AlInO2Cl2 (Pmm2) by DFT-LDA -> reciprocal of the direction-averaged inverse hole effective mass 1.317 m_e, Voigt–Reuss–Hill shear modulus 32.41 GPa, E_VRH 79.85 GPa, Hill-averaged Poisson ratio 0.232